Computed values

crystal & system & functional & remark & shortest bond length N-Ti [Å] & longest bond length N-Ti [Å] & bond length N-Si (to the adsorbate) [Å] \\
\hline
bare TiN(100) & surface N atom (bonded to 5 Ti, and to Si of the adsorbate; 0.2 Å above the adsorbate-free surface's top heavy atom) beside intact adsorbed SiHCl3, coverage 0.86 per nm² & r2SCAN+rVV10 & at best metastable, as a reacted form is lower & 2.23 & 2.27 & 1.72 \\